First-principles data

[r²SCAN] Sn2ZnCdCu4S8 in #111, (001)-oriented surface, outermost layer a half-occupied layer of Cu, subsurface 2 S and ZnSn and, on the other side, outermost layer a half-occupied layer of Cu, subsurface 2 S and CdSn: average surface energy of the two slab faces = 0.37 J m-2, azimuthally averaged mean surface stress (tensile > 0) = -0.1 N/m
[r²SCAN] AlNiHf in #189, (0001)-oriented surface, outermost layer Ni2Al3, subsurface Hf3Ni and, on the other side, outermost layer Hf3Ni, subsurface Ni2Al3: average surface energy of the two slab faces = 2.29 J m-2, azimuthally averaged mean surface stress (tensile > 0) = 2.9 N/m
[r²SCAN] V2GeC in #194, (10-11)-oriented surface, outermost layer V, subsurface C and, on the other side, outermost layer Ge, subsurface V and C: average surface energy of the two slab faces = 2.05 J m-2, azimuthally averaged mean surface stress (tensile > 0) = 2.4 N/m
[r²SCAN] Ba3Al2Ge2 in Immm, (011) surface, ending in Ba over Ba and Ge and, on the other side, ending in Ba over Ge: average surface energy of the two slab faces = 0.78 J m-2, azimuthally averaged mean surface stress (tensile > 0) = 0.7 N/m
[r²SCAN] half-Heusler CoTiAs in #216, (111)-oriented surface, outermost layer As, subsurface Co and, on the other side, outermost layer Ti, subsurface Co: average surface energy of the two slab faces = 2.15 J m-2, azimuthally averaged mean surface stress (tensile > 0) = 0.9 N/m
[r2SCAN+rVV10] antiperovskite AlLa3N, (100)-oriented surface, outermost layer LaAl, subsurface La2N and, on the other side, outermost layer La2N, subsurface LaAl: average surface energy of the two slab faces = 1.02 J m-2, azimuthally averaged mean surface stress (tensile > 0) = 1.1 N/m
[r²SCAN] Ga7InSr2 in #115, (001)-oriented surface, outermost layer Sr, subsurface Ga and 2 Ga and, on the other side, outermost layer Ga, subsurface InGa: average surface energy of the two slab faces = 1.00 J m-2, azimuthally averaged mean surface stress (tensile > 0) = 0.6 N/m
[r²SCAN] Y4Ge3 in #220, (211)-oriented surface, outermost layer a half-occupied layer of Y, subsurface Y and Ge: average surface energy of the two slab faces = 1.34 J m-2, azimuthally averaged mean surface stress (tensile > 0) = 0.6 N/m
[r2SCAN+rVV10] 4Ha-tantalum diselenide, (0001)-oriented surface, outermost layer Se, subsurface Ta, Se, Se, Ta, Se, Se and Ta: average surface energy of the two slab faces = 0.19 J m-2, cleavage energy per unit area = 24.0 meV Å⁻², azimuthally averaged mean surface stress (tensile > 0) = -0.1 N/m
[r²SCAN] CuMgYP2 in #156, (10-12)-oriented surface, outermost layer P, subsurface YCu and, on the other side, outermost layer P, subsurface Mg: average surface energy of the two slab faces = 0.83 J m-2, azimuthally averaged mean surface stress (tensile > 0) = 0.6 N/m
[r²SCAN] MnGe in P213, (100) surface, ending in Mn over Ge: average surface energy of the two slab faces = 1.01 J m-2, azimuthally averaged mean surface stress (tensile > 0) = 1.2 N/m
[r²SCAN] WAl12 in Im-3, (110) surface, ending in 2 Al over 2 Al and Al and, on the other side, ending in 2 Al over 2 Al and 2 Al: average surface energy of the two slab faces = 1.32 J m-2, azimuthally averaged mean surface stress (tensile > 0) = 0.8 N/m
[r²SCAN] In4Au2Ba3 in #12, (100)-oriented surface, outermost layer 2 In, subsurface Ba and, on the other side, outermost layer Ba, subsurface Au: average surface energy of the two slab faces = 0.62 J m-2, azimuthally averaged mean surface stress (tensile > 0) = 0.0 N/m
[r²SCAN] Ga5CoDy in #123, (001)-oriented surface, outermost layer DyGa, subsurface 2 Ga and, on the other side, outermost layer 2 Ga, subsurface Co: average surface energy of the two slab faces = 1.17 J m-2, azimuthally averaged mean surface stress (tensile > 0) = 1.9 N/m
[r²SCAN] HfZrAs2Te2 in Imm2, (001) surface, ending in Te over Hf and, on the other side, ending in Te over Zr: average surface energy of the two slab faces = 1.11 J m-2, azimuthally averaged mean surface stress (tensile > 0) = 0.8 N/m
[r²SCAN] Al13Mn4Si4 in #216, (100)-oriented surface, outermost layer a half-occupied layer of Al, subsurface 5 Al, Al, 2 Si, 2 Mn and Al and, on the other side, outermost layer a half-occupied layer of Al, subsurface 2 Si, 2 Mn and Al: average surface energy of the two slab faces = 1.45 J m-2, azimuthally averaged mean surface stress (tensile > 0) = 1.3 N/m
[r²SCAN] CaLi2 in #227, (111)-oriented surface, outermost layer Ca, subsurface Li and, on the other side, outermost layer 3 Li, subsurface Ca: average surface energy of the two slab faces = 0.53 J m-2, azimuthally averaged mean surface stress (tensile > 0) = 0.0 N/m
[r2SCAN+rVV10] Bi5MgLa3 in #193, (10-11)-oriented surface, outermost layer a half-occupied layer of LaBi, subsurface Bi: average surface energy of the two slab faces = 0.81 J m-2, azimuthally averaged mean surface stress (tensile > 0) = 0.7 N/m
[r2SCAN+rVV10] Cu2HgGeTeSe3 in Cm, (110) surface, ending in Hg over Te and, on the other side, ending in Se over Cu: average surface energy of the two slab faces = 0.58 J m-2, azimuthally averaged mean surface stress (tensile > 0) = 0.9 N/m
[r²SCAN] NiCu4Si2S7 in #1, (-111)-oriented surface, outermost layer Si, subsurface S and, on the other side, outermost layer S, subsurface Cu and S: average surface energy of the two slab faces = 0.59 J m-2, azimuthally averaged mean surface stress (tensile > 0) = 0.2 N/m
[r2SCAN+rVV10] CdS in R3m, (10-14) surface, ending in Cd over S and, on the other side, ending in Cd over Cd and S: average surface energy of the two slab faces = 0.69 J m-2, ESS − EV (filled surface states) = 0.21 eV, azimuthally averaged mean surface stress (tensile > 0) = -0.1 N/m
[r²SCAN] L12 Cu3Pd in #221, (100)-oriented surface, outermost layer PdCu, subsurface 2 Cu and, on the other side, outermost layer 2 Cu, subsurface PdCu: average surface energy of the two slab faces = 1.75 J m-2, azimuthally averaged mean surface stress (tensile > 0) = 1.9 N/m
[r²SCAN] InRuSc2C in #123, (100)-oriented surface, outermost layer ScRuC, subsurface ScIn and, on the other side, outermost layer ScIn, subsurface ScRuC: average surface energy of the two slab faces = 1.29 J m-2, azimuthally averaged mean surface stress (tensile > 0) = 2.6 N/m
[r²SCAN] NbTaSi2As2 in #99, (101)-oriented surface, outermost layer a half-occupied layer of As, subsurface Si and, on the other side, outermost layer a half-occupied layer of As, subsurface As: average surface energy of the two slab faces = 1.97 J m-2, azimuthally averaged mean surface stress (tensile > 0) = 2.4 N/m